According to r2SCAN, a BaAuBiSe₃(010) slab (P2₁/m, monoclinic) (slab thickness = 8.5 Å) (remark: doubtful: it includes the strain energy of another functional's geometry) has a specific surface energy of 0.24 J m-2. At the PBEsol level, a V₄Pd₅(001) slab (I4/mmm, tetragonal) (slab thickness = 7.4 Å) shows a specific surface energy of 2.21 J m-2. According to HISS, the (100) surface of BaS3 (Aea2) (3.4 Å film) (remark: doubtful: it includes the strain energy of another functional's geometry) has a specific surface energy of 0.30 J m-2. According to HSE06, a Pd₃Ni₃Ge₂Si(10-10) slab (P-62m, hexagonal) (slab thickness = 5.4 Å) (remark: doubtful: it includes the strain energy of another functional's geometry) has a specific surface energy of 1.60 J m-2. At the r2SCAN level, an Y₂MnGa₃(10-10) slab (P6₃/mmc, hexagonal) (slab thickness = 14.3 Å) shows a specific surface energy of 1.13 J m-2. At the PBEsol level, a Mo₄Rh₅Zn(101) slab (P4/mmm, tetragonal) (slab thickness = 8.1 Å) shows a specific surface energy of 3.01 J m-2. At the r2SCAN+D3(BJ)-ATM level, the (101) surface of BaSr2Sc2O6 (I4/mmm) (12.0 Å film) shows a specific surface energy of 0.88 J m-2. According to PBEsol, a NaLiCuF₆(11-20) slab (P312, trigonal) (slab thickness = 10.1 Å) (remark: doubtful: this method may have relaxed the cell to another structure than the given one) has a specific surface energy of 0.49 J m-2. At the r2SCAN level, a Co₂AgSn₄(10-11) slab (R-3m, rhombohedral) (slab thickness = 10.7 Å) shows a specific surface energy of 0.97 J m-2. At the PBEsol level, a CoPt₅(110) slab (P4/mmm, tetragonal) (slab thickness = 7.7 Å) shows a specific surface energy of 2.33 J m-2. According to PBEsol, a CsRbO(11-20) slab (R3m, rhombohedral) (slab thickness = 4.1 Å) has a specific surface energy of 0.17 J m-2. At the r2SCAN+D3(BJ) level, an Al₂B₃As₃Sb₂(010) slab (Imm2, orthorhombic) (slab thickness = 7.5 Å) (remark: doubtful: the cells may differ in a second way, such as a distortion that only some of them made, so their differences needn't come from the stated change) shows a specific surface energy of 1.00 J m-2. At the r2SCAN+SOC level, a Nb₃Au₂(110) slab (I4/mmm, tetragonal) (slab thickness = 7.2 Å) (remark: doubtful: it includes the strain energy of another functional's geometry) shows a specific surface energy of 1.86 J m-2. According to HSE06, a SnGeSiO₆(11-20) slab (P312, trigonal) (slab thickness = 7.2 Å) (remark: doubtful: the cells may differ in a second way, such as a distortion that only some of them made, so their differences needn't come from the stated change) has a specific surface energy of 1.47 J m-2. According to WC, a Ta₄Co₅(100) slab (I4/mmm, tetragonal) (slab thickness = 12.0 Å) (remark: doubtful: it includes the strain energy of another functional's geometry) has a specific surface energy of 3.56 J m-2. According to r2SCAN, the (100) surface of SrPdAuSi2 (I-4m2) (8.7 Å film) has a specific surface energy of 1.01 J m-2. According to LDA, a RbHgF₂Br(010) slab (P2₁/m, monoclinic) (slab thickness = 4.8 Å) (remark: doubtful: it includes the strain energy of another functional's geometry) has a specific surface energy of 0.20 J m-2. At the r2SCAN+rVV10 level, an ordered Sr₀.₅Ca₁.₅Ge(110) slab (Pmc2₁, orthorhombic) (slab thickness = 4.3 Å) shows a specific surface energy of 0.85 J m-2. At the r2SCAN+D3(BJ) level, a CaHfN₂(11-20) slab (R-3m, rhombohedral) (slab thickness = 11.4 Å) shows a specific surface energy of 2.59 J m-2. At the SG4 level, an orthorhombic UB₂C(001) slab (slab thickness = 8.1 Å) (remark: doubtful: it includes the strain energy of another functional's geometry) shows a specific surface energy of 3.58 J m-2. According to HSEsol+SOC, the (001) surface of CaLa2Zn (Immm) (18.4 Å film) (remark: doubtful: it includes the strain energy of another functional's geometry) has a specific surface energy of 1.09 J m-2. According to LDA, an ordered Hg₀.₂₅Zn₀.₇₅S(11-20) slab (P3m1, trigonal) (slab thickness = 5.8 Å) (remark: doubtful: it includes the strain energy of another functional's geometry) has a specific surface energy of 0.52 J m-2. According to MACE-MPA-0 (machine-learned potential), the (001) surface of Mo2IrNiGe2 (P-4m2) (6.3 Å film) has a specific surface energy of 1.73 J m-2. According to BEEF-vdW, a PtSnTe(100) slab (Pca2₁, orthorhombic) (slab thickness = 9.7 Å) (remark: doubtful: it includes the strain energy of another functional's geometry) has a specific surface energy of 0.77 J m-2.